{"compound": "rhombohedral Ca2STe", "space_group": "No. 166", "method": "vdW-DF2", "computed minimum direct band gap [eV]": 2.373}
{"compound": "rhombohedral AuS2Sc", "space_group": "No. 166", "method": "LAK", "computed minimum direct band gap [eV]": 2.460}
{"compound": "tetragonal IIn2LaO4", "space_group": "No. 123", "method": "B3LYP+SOC", "computed minimum direct band gap [eV]": 0.777}
{"compound": "rhombohedral Ba3Bi2Se6", "space_group": "No. 166", "method": "HSE", "computed minimum direct band gap [eV]": 0.998}